Simulation summary

| Compound | Symmetry | Case | Theory | Result |
|---|---|---|---|---|
| Zr6Mg2CN7 | Fm-3m | - | r²SCAN | reflectance contrast between polarisations at 555 nm 0 points |
| Ca2Mg2CN4 | Pnma | - | HSE | static dielectric constant 11.5 |
| Sn2Ir4LaGeSb9 | P1 | temperature: 300 | Boltzmann equation in r²SCAN+rVV10 | lattice thermal conductivity (κ_xx + κ_yy + κ_zz)/3 at 300 K (r2SCAN, BTE) 3.00 W/(m K); lowest principal lattice thermal conductivity at 300 K from the phonon Boltzmann equation with r2SCAN force constants 2.86 W/(m K); anisotropy factor κ_lat(max)/κ_lat(min) at T = 300 K from the BTE with the r2SCAN meta-GGA 1.10; ⟨Γ/ω⟩ (phonon BTE, r2SCAN, 300 K) 0.89 %; proportion of κ_L due to wave-like phonon tunnelling at 300 K (Boltzmann equation, r2SCAN) 4.62 % |
| Cs6MnO4 | P63mc | - | r²SCAN+U | atomic volume 26.3 Å^3/atom |